Calculated properties

With optB88-vdW//rev-vdW-DF2, we obtain for CCHCH2CHCCH2CH2CHO(ads) → CCHCH2CHCCH2CH2CO(ads) + H(ads) on the Ir(111) surface (remark: the same calculation in rev-vdW-DF2 missed its lab check) an activation barrier from the adsorbed reactant of 0.20 eV. Calculations on Gd_Al at the 180° (21-30) domain wall in wurtzite AlN (an IDB* with a kink every 2½ cells, whose step moves those kinks, charge 0, one defect per 82 Å² of wall) with PBEsol on r²SCAN+rVV10 geometries (remark: not checked against measurements) yield a barrier for the wall to step through the defect (easier direction) of 0.720 eV, a barrier for the wall to step through the defect (harder direction) of 0.756 eV, a highest overall climb for the wall to pass the defect (easier direction) of 1.073 eV, a highest overall climb for the wall to pass the defect (harder direction) of 1.083 eV and a barrier for the same area of wall without the defect of 0.940 eV. Calculations on a free-standing ZrO2 slab (parent phase: polar orthorhombic Pca21, orientation: (001), cation layers: 8) (polar axis c, in-plane lattice relaxed, with areas as cut, bare, faces named by its polarization as cut) with r²SCAN+rVV10 (remark: not checked against measurements; the film left that phase as it relaxed, and what it became depends on the search) yield a mean bond length in cation layer 1 (counted from the polarization's positive face) of 2.060 Å, a mean bond length in cation layer 2 (counted from the polarization's positive face) of 2.120 Å, a mean bond length in cation layer 3 (counted from the polarization's positive face) of 2.127 Å, a mean bond length in cation layer 4 (counted from the polarization's positive face) of 2.131 Å, a mean bond length in cation layer 5 (counted from the polarization's positive face) of 2.131 Å and a mean bond length in cation layer 6 (counted from the polarization's positive face) of 2.127 Å. Calculations on an O atom (bonded to 1 H at 0.97 Å, 2 Hf at 2.21 to 2.26 Å and 1 Zr at 2.39 Å; bonded to the added H; 3.2 Å into the orthorhombic Hf0.5Zr0.5O2 from the interface) at interstitial H (charge +1; 4.0 Å into the orthorhombic Hf0.5Zr0.5O2 from the interface) in a stack of amorphous SiO2 with an orthorhombic Hf0.5Zr0.5O2(100) overlayer with HSE06 ΔSCF (remark: atoms' shifts narrowly missed their lab check; one small model of the interface; the alloy is an ordered stand-in) yield a core-level O 1s binding-energy shift (relative to the same atom without the defect) of 2.17 eV. With HSE06 on r²SCAN+rVV10 geometries, we obtain for wurtzite AlN containing 16.7 at.% antimony relative to total cations (stress-free, one quasi-random Al40Sb8N48 cell) (remark: this method missed its lab check) a calculated band gap (counting any defect levels) of 1.10 eV. With PBEsol ΔSCF on HSE06 geometries, we obtain for a Hf atom (bonded to 6 O at 2.02 to 2.25 Å; 0.6 Å into the amorphous HfO2 from the interface) in a stack of amorphous In2O3 capped with amorphous HfO2 (remark: atoms' shifts narrowly missed their lab check; one small model of the interface; the frozen core made Hf's shifts 21% too large in test molecules) a core-level Hf 4f binding-energy shift (relative to the mean line inside the amorphous HfO2) of -0.09 eV, an initial-state part of the Hf 4f shift (relative to the mean line inside the amorphous HfO2) of -0.04 eV and a final-state (screening) part of the Hf 4f shift (relative to the mean line inside the amorphous HfO2) of -0.05 eV. Calculations on a parallel bilayer of BN in Ab Ab stacking (at -4% biaxial strain, sites lettered from the bottom, anions in capitals) with HSE06-D3(BJ) on r²SCAN+rVV10 geometries (remark: not checked against measurements; sensitive to the layer spacing, which this method didn't relax) yield an energy relative to Ab Bc stacking of 20.08 meV per unit cell. With r²SCAN + Landauer transport, we obtain for interstitial B at the Σ3 (111)[1-10] symmetric tilt grain boundary in CsCl-type NiAl (3.52 solute atoms per nm²) (remark: this method missed its lab check on pure metals' clean boundaries; may not be converged) a specific resistance added to the clean boundary's of 0.16 fΩ m², a specific resistance of 0.860 fΩ m², a mean electron reflection probability of 48.2 % and a Landauer conductance per area of 0.5603 ×10¹⁵ S/m². With rev-vdW-DF2//PBE0-D3(BJ), we obtain for the gas-phase reaction Zr(N(CH3)2)3Cp → ZrH(N(CH3)2)2Cp + CH3NCH2 (remark: the same calculation in ωB97M-V missed its lab check on main-group barriers) an activation enthalpy at 298 K (one step) of 172.8 kJ/mol. With r²SCAN+rVV10//rev-vdW-DF2, we obtain for the reaction 3 Ir(acac)3(g) + 5 SiH3N(CH3)2(g) → Ir3Si5(s) + 9 CH3CHCH2(g) + 9 CH2CO(g) + 1/4 C2H4(g) + 9/2 CO2(g) + 5 HCN(g) + 15 H2(g) (acac: acetylacetonate) (remark: this method missed its lab check, putting depositions too far uphill) an electronic reaction energy of 22.77 eV, a reaction free energy with each gas at 1 bar (200 °C) of -6.06 eV, a reaction free energy with each gas at 1 bar (300 °C) of -11.23 eV and a reaction free energy with each gas at 1 bar (400 °C) of -16.39 eV. Calculations on the reaction SiHCl3(g) → SiCl3* + H* (dissociative adsorption; SiCl3 goes to the Ge atom and H to the Si atom) at neighbouring atoms of two dimers in one row (bare Si and bare Ge) on clean Si(001)-2×1 (2.36 nm² cell) with r²SCAN+rVV10 (remark: the path was followed in a higher electronic state) yield a zero-point correction to the reaction energy (from the separated reactants to the product) of 0.01 eV. Calculations on the gas-phase reaction Ir(EtCp)(C2H4)2 → Ir(C2H4)2 + EtCp with a collision-limit estimate on CCSD(T)//PBE0-D3(BJ) (remark: not checked against measurements) yield a log10 of an upper bound on the high-pressure rate constant in s⁻¹ (200 °C) of -20.8, a log10 of an upper bound on the high-pressure rate constant in s⁻¹ (300 °C) of -13.6 and a log10 of an upper bound on the high-pressure rate constant in s⁻¹ (400 °C) of -8.5.